## hexagonal La7Pt3 (P63mc, hexagonal)
r²SCAN results
cell volume per atom: 31 Å³ per atom

## triclinic Na2Sr2PbO5 (P-1, triclinic)
r²SCAN results
cell volume per atom: 15 Å³ per atom